SevenNet-0 (machine-learned potential) predicts that InAlPSb in R3m has a lowest optical phonon at the zone centre (negative if imaginary) of 62.64 cm⁻¹.
GGA-PBEsol predicts that Ba2F2ClI in P4mm (+1% uniaxial strain along [110]) has a lattice constant a of 4.427 Å, a lattice constant c of 8.034 Å, a density of 5.010 g/cm³, a mean distance to the nearest neighbour of 2.868 Å, a shortest distance from I to its first shell of neighbours of 3.526 Å and a longest distance from I to its first shell of neighbours of 4.504 Å.
PW91 gives a 2D form of vanadium(IV) sulfide (VS2) (in-plane ε_xx = ε_yy = -1.2%) (remark: doubtful) a density of states within about 0.2 eV of the Fermi level of 0.775 states/eV per atom and a largest spin moment on one atom of 0.093 μB.
GGA-PBEsol gives hexagonal HfZrN2 in P-6m2 (-2% biaxial strain parallel to (0001)) a strain normal to the (0001) plane of 1.059 %.
GGA-PBEsol predicts that Nb2WMo in Pmm2 (+1% biaxial strain in the (001) plane) has a density of states within about 0.2 eV of the Fermi level of 0.621 states/eV per atom.
LDA predicts that cubic elemental selenium (Se) in Pm-3m has a density of states within about 0.2 eV of the Fermi level of 0.478 states/eV per atom and a mean Fermi velocity of 16.43 10⁵ m/s.
GGA-PBEsol predicts that orthorhombic CdHgZnSe3 in Imm2 has a density of 6.446 g/cm³, a mean distance to the nearest neighbour of 2.551 Å, a lattice constant a of 4.198 Å, a lattice constant b of 4.204 Å, a lattice constant c of 17.96 Å and a mean distance from the Se site to its 4 nearest neighbours of 2.582 Å.
GGA-PBEsol predicts that MgCdW2O8 in P2 (on the lattice of MgZnW2O8) has a mean distance to the nearest neighbour of 1.875 Å and a mean distance from the Cd site to its 6 nearest neighbours of 2.187 Å.
Experiment gives GaAs (F-43m) a bulk modulus of 74.8 GPa (single crystal, 300 K, from single-crystal elastic constants). vdW-DF-cx predicts that zinc-blende GaAs in F-43m has a bulk modulus of 68 GPa.
SevenNet-l3i5 (machine-learned potential) gives tetragonal BaMn2SnO6 in P4/mmm (pressurized to 1.5 GPa) a volume of 12.1 Å³ per atom.
LDA gives rhombohedral Bi2Sb2Se3STe2 in R3m a formation energy of -0.24 eV per atom.
LDA gives Hf3SnO8 in Amm2 a calculated band gap of 3.06 eV.
GGA-PBEsol predicts that trigonal gadolinium oxyselenide (Gd2O2Se) in P-3m1 (uniaxially strained by +1.5% along [0001], zero transverse strain) (remark: without LO-TO splitting) has a highest zone-center phonon of 421 cm⁻¹.
GGA-PBE gives tetragonal LaScAl2O6 in P4/mmm a formation energy of -3.03 eV per atom.
GGA-PBEsol predicts that tetragonal Hg7S5Se2 in I-4m2 (at the lattice parameters of Cd7S5Se2) has a mean distance to the nearest neighbour of 2.545 Å and a mean distance from the Hg site to its 4 nearest neighbours of 2.558 Å.
LDA gives tetragonal LaYAl2O6 in P4/mmm a calculated band gap of 3.05 eV.